Calculations on Ga3PAs2 in P6_3mc with LAK yield a CBM effective mass of 0.19 mₑ.
Calculations on TiAl2MgO6 in R-3 with revPBE (remark: doubtful) yield a CBM effective mass of 2.77 mₑ.
With GGA-PBE, we obtain for Mg5Zn2O7 in C2/m a CBM effective mass of 0.31 mₑ.
With r²SCAN, we obtain for lithium hydroxide in P4/nmm (-1% biaxial strain in the (001) plane) a CBM effective mass of 0.66 mₑ.
Calculations on VNbZnCdO7 in P1 with GGA-PBEsol yield a CBM effective mass of 1.77 mₑ.
With LDA (VWN), we obtain for TiSr2N2F2 in I4/mmm (at 10 GPa) (remark: doubtful: the gap is so narrow that the bands may be inverted) a CBM effective mass of 0.10 mₑ.
Calculations on In2Si2O7 in C2/m (+2% biaxial strain in the (001) plane, other dimensions held) with mBJ yield a CBM effective mass of 0.44 mₑ.
With GGA-PBE, we obtain for ordered CsCl0.5I0.5 in R-3m a CBM effective mass of 0.36 mₑ.
Calculations on Zr3Si3N8 in R-3m (+1.5% uniaxial strain along [11-20], other dimensions held) with GGA-PBEsol yield a CBM effective mass of 0.49 mₑ.
Calculations on cubic TaBiBa2O6 (-0.75% uniaxial strain along [001]) with GGA-PBE yield a CBM effective mass of 0.68 mₑ.
Calculations on SnSc2SrO6 in R32 with r²SCAN yield a CBM effective mass of 0.46 mₑ.
Calculations on GaBN2 in P-4m2 with r²SCAN yield a CBM effective mass of 0.46 mₑ.